First-principles data

interstitial Al at the Σ5 (210)[001] symmetric tilt grain boundary in rock-salt TiN, preferred interstitial site, areal solute density 1/0.80 nm⁻²
functional: r2SCAN meta-GGA
remark: not checked against measurements
ΔE for moving the solute from an interstitial site in bulk TiN to the segregation site (negative = downhill): -7.36 eV